Computed values

[r2SCAN+U] Fe3O4 (iron(II,III) oxide) [P4_1, tetragonal]: largest local moment = 3.92 Bohr magnetons, saturation magnetic polarisation Js = 0.62 T, energy of the lowest non-ferromagnetic order relative to the ferromagnetic state = -201 meV per magnetic atom [experimental value: Fe3O4 (Fd-3m): ordered moment 3.82 μB (for Fe, A site, polarized neutron diffraction); Fe3O4 (magnetite, Fd-3m): saturation magnetisation 0.598 T]
[r2SCAN+U] II-Ni4Nb2O9: largest local moment = 1.67 Bohr magnetons, saturation magnetic polarisation Js = 0.00 T, energy of the lowest non-ferromagnetic order relative to the ferromagnetic state = -15 meV per magnetic atom
[r²SCAN] MnCo2Al3 [P4/mmm, tetragonal]: largest local moment = 2.78 Bohr magnetons, saturation magnetic polarisation Js = 0.00 T, Fermi-level spin polarization magnitude = 0.00 %, energy of the lowest non-ferromagnetic order relative to the ferromagnetic state = -17 meV per magnetic atom
[r²SCAN] TiTaO4 [Cmmm, orthorhombic] (remark: the magnetic order is undecided): largest local moment = 0.61 Bohr magnetons, saturation magnetic polarisation Js = 0.00 T, Fermi-level spin polarization magnitude = 0.00 %, energy of the lowest non-ferromagnetic order relative to the ferromagnetic state = -2 meV per magnetic atom